Zn2BiSbN4 (Pmn2_1, No. 31) by MACE-MPA-0+D3(BJ) (machine-learned potential) -> V/N 14.6 Å³/atom